DFT results

Calculations on adsorbed Rh(CH2CHCH2)(CO) on Al/Rh-terminated RhAl(110) with rev-vdW-DF2 yield a shortest Rh-Al distance (adsorbate Rh, surface Al) of 2.40 Å, a shortest Rh(adsorbate)–Rh(surface) bond length of 2.74 Å, a shortest C-Rh distance (adsorbate C, surface Rh) of 2.03 Å, a longest Rh-C bond length in the adsorbate of 2.21 Å, a longest carbon-carbon bond length in the adsorbate of 1.42 Å and an internal C-O bond length of the adsorbate of 1.18 Å.